According to BLYP+D3(BJ), CsAuC$_{2}$ (cesium gold carbide) (P4$_{2}$/mmc) (remark: doubtful) has a hole effective mass m$_{h}$* harmonically averaged over directions of 0.856 mₑ.

According to HSE06, Sr3Ga2Se6 (I4/mmm) has a computed electronic band gap of 0.00 eV.

At the vdW-DF-C09 level, As3 Ga3 In1 P1 (Pmm2) shows a cell volume per atom of 23.8 Å^3/atom.

According to HSE06, the Hf-Zn-Al compound Hf$_{2}$ZnAl (Pmmm) has a cell volume per atom of 18.5 Å^3/atom.

According to PBEsol, HoPo (holmium polonide) (I4/mmm) ((001)-plane biaxial strain: +1%) (remark: doubtful) has a N(E) within ~0.4 eV of E$_{F}$ of 2.540 states/eV per atom, a strain-induced change in total energy of 2.340 meV/atom and a mean in-plane stress (negative in compression) of 1.111 GPa.

At the HSE06 level, MnGa$_{2}$BiO$_{8}$ (manganese gallium bismuth oxide) (Cmmm) shows a magnetization M of 0.17 μB/atom.

According to MACE-MPA-0 (machine-learned potential), the Ni-Ti-Cu-Al compound Ni$_{2}$Ti$_{3}$Cu$_{3}$Al$_{2}$ (Pm) has an arithmetic mean of the Voigt and Reuss shear moduli of 55.52 GPa, a VRH-averaged elastic modulus E of 145.8 GPa, a ν$_{H}$ of 0.313, a polycrystalline longitudinal sound velocity of 5.794 km s⁻¹, an aggregate shear-wave velocity V$_{S}$ of 3.023 km s⁻¹ and a Debye temperature from elastic constants of 419.6 K.

At the PET-OMAD-S (machine-learned potential) level, LaLiCdAs2 (P3m1) (+1.5% biaxial strain in the (0001) plane) shows a strain-induced change in total energy of 3.197 meV/atom and a mean in-plane stress (negative in compression) of 1.440 GPa.

According to r2SCAN+D3(BJ), AlS (aluminum monosulfide) (Cmcm) (using the GaS cell parameters) has a hole effective mass m$_{h}$* harmonically averaged over directions of 0.630 mₑ.

At the PBEsol level, Mg$_{2}$CdZnO$_{4}$ (magnesium cadmium zinc oxide) (P3m1) shows a cell volume per atom of 12.9 Å^3/atom.

At the optPBE-vdW level, S (sulfur) (P2$_{1}$/c) (ε_[001] = -3.6%, uniaxial) (remark: doubtful: the k-points may have missed a band edge, or a crossing of bands) shows a computed electronic band gap of 2.44 eV. When unstrained S (orthorhombic, Fddd) is measured, the band gap is 2.6 eV.

At the WC level, the Ta-Nb-Ni-Al compound TaNb$_{2}$Ni$_{2}$Al$_{7}$ (Cm) (remark: doubtful: it includes the strain energy of another functional's geometry) shows a formation energy of -0.28 eV per atom.